DFT results

orthorhombic V2Mg3O8(110) surface [Cmce, no. 64] / PET-MAD / adsorption energy of whole H2O by a learned potential, which relaxed the structures -1.34 eV
monoclinic Au3AgPd4Ni2(001) surface [C2/m, no. 12] / PET-MAD / adsorption energy of whole H2O by a learned potential, which relaxed the structures -0.43 eV
orthorhombic Tl7Pd29(001) surface [Pmm2, no. 25] / PET-MAD / adsorption energy of whole H2O by a learned potential, which relaxed the structures -0.49 eV
InMo3Te3 [P63/m], (10-10) surface / PET-MAD / adsorption energy of whole H2O by a learned potential, which relaxed the structures -0.26 eV
tetragonal Pb3Rh8Sc6(100) surface [P4/mmm, no. 123] / PET-MAD / adsorption energy of whole H2O by a learned potential, which relaxed the structures -0.98 eV
rock-salt HfC(100) surface / PET-MAD / adsorption energy of whole H2O by a learned potential, which relaxed the structures -0.66 eV
monoclinic MnBa2O3(010) surface [C2/c, no. 15] / PET-MAD / adsorption energy of whole H2O by a learned potential, which relaxed the structures -0.86 eV
monoclinic Ir8Ge7B(012) surface [Pm, no. 6] / PET-MAD / adsorption energy of whole H2O by a learned potential, which relaxed the structures -0.44 eV
hexagonal SnHf3N2(0001) surface [P6_3/mmc, no. 194] / PET-MAD / adsorption energy of whole H2O by a learned potential, which relaxed the structures -0.66 eV
orthorhombic Sc3CsO5(010) surface [Cmcm, no. 63] / PET-MAD / adsorption energy of whole H2O by a learned potential, which relaxed the structures -1.01 eV
HgAl4 [P21/m], (001) surface / PET-MAD / adsorption energy of whole H2O by a learned potential, which relaxed the structures -0.20 eV
orthorhombic TlPd5(001) surface [Pmm2, no. 25] / PET-MAD / adsorption energy of whole H2O by a learned potential, which relaxed the structures -0.50 eV